compound	case	method	remark	result
clean Ge0.875Sn0.125(001)-(2×1) at the in-plane lattice constant of Ge (−1.9% strain)	reaction BH3(g) → BH2* + H* (dissociative adsorption) at the two atoms of one dimer (bare Ge and bare Ge), in-plane supercell area 2.56 nm²	RPBE//r2SCAN+rVV10	not checked against measurements; one random arrangement of the alloy; other bonds change too	overall reaction energy, from the separated reactants to the product -0.81 eV
Cu (111), bare	reaction EtSH → SEt* + H* (by S-H scission; EtSH = ethanethiol), in-plane cell area 0.88 nm²	RPBE//r2SCAN+rVV10	not checked against measurements	ΔEr for forming the adsorbed products from the non-interacting reactants, with the surface annealed -0.34 eV